DFT results

## CaFe2O4-type Al₂MgO₄, point defect Oᵢ
r2SCAN with HSE06 band edges results
remark: further charges may be stable
number of unpaired spins in charge state +2: 0.00
number of unpaired spins in charge state +1: 1
number of unpaired spins in charge state 0: 0.00
number of unpaired spins in charge state -2: 0.00

## tetragonal MgCu₂SiTe₄ [#121], point defect Mg_Si
r2SCAN+rVV10 with HSE06 band edges results
number of unpaired spins in charge state -1: 1
number of unpaired spins in charge state -2: 0.00

## hexagonal Al₃BC₃ [#185], point defect Bᵢ
r2SCAN with HSE06 band edges results
remark: further charges may be stable
number of unpaired spins in charge state +3: 0.00
number of unpaired spins in charge state +2: 1
number of unpaired spins in charge state +1: 0.00

## orthorhombic SnMgAsP [#24], point defect Sb_Sn
r2SCAN+rVV10 with HSE06 band edges results
number of unpaired spins in charge state +1: 0.00
number of unpaired spins in charge state 0: 1
number of unpaired spins in charge state -1: 0.00

## Sc4C3 [I-43d], interstitial C
r2SCAN with HSE06 band edges results
remark: further charges may be stable
number of unpaired spins in charge state 0: 0.00
number of unpaired spins in charge state -1: 1
number of unpaired spins in charge state -2: 0.00

## cinnabar (HgS) [P3221], N on S's site
r2SCAN+rVV10 with HSE06 band edges results
number of unpaired spins in charge state +2: 1
number of unpaired spins in charge state +1: 0.00
number of unpaired spins in charge state 0: 1
number of unpaired spins in charge state -1: 0.00

## Mg3ZnTe4 [P-43m], Zn vacancy
r2SCAN+rVV10 with HSE06 band edges results
number of unpaired spins in charge state -1: 1
number of unpaired spins in charge state -2: 0.00

## triclinic VAlO₄ [#2], point defect F_O, site 2i at 0.25 0.8 0.53
r2SCAN with HSE06 band edges results
remark: further charges may be stable
number of unpaired spins in charge state +1: 0.00
number of unpaired spins in charge state 0: 1

## zinc blende GaN, point defect Fe_Ga
r2SCAN with HSE06 band edges results
number of unpaired spins in charge state +2: 3
number of unpaired spins in charge state +1: 4
number of unpaired spins in charge state 0: 5

## Cu2InGaS4 [I-4], Cu on In's site
r2SCAN with HSE06 band edges results
number of unpaired spins in charge state 0: 2
number of unpaired spins in charge state -1: 1
number of unpaired spins in charge state -2: 0.00

## wurtzite AlN, point defect C_Al
r2SCAN with HSE06 band edges results
number of unpaired spins in charge state +1: 0.00
number of unpaired spins in charge state 0: 1
number of unpaired spins in charge state -1: 0.00

## tetragonal AlAg₂BSe₄ [#82], point defect Vac_B
r2SCAN with HSE06 band edges results
remark: further charges may be stable
number of unpaired spins in charge state 0: 1
number of unpaired spins in charge state -1: 0.00
number of unpaired spins in charge state -2: 1
number of unpaired spins in charge state -3: 0.00